Compound, Symmetry, System, Method, Result
intermetallic SrIrZn2, "R3m, #160", ε_biax = -1.5% in the (0001) plane, HSE12s, calculated band-gap energy 0.00 eV
Fe6ZnGe, P4/mmm, +1.6% biaxial strain in the (001) plane, LDA, density of electronic states g(E) within roughly 0.2 eV on either side of the Fermi level 0.645 states/eV per atom; spin polarization P close to the Fermi level -5.58 %; maximum local spin moment 2.367 μB